Computed values

Task: estimate the HSE06 result for FePtF₆ [R-3, No. 148] (with the lattice vectors of CuPtF₆).
Answer: maximum spin magnetic moment on a single atom 4.163 Bohr magnetons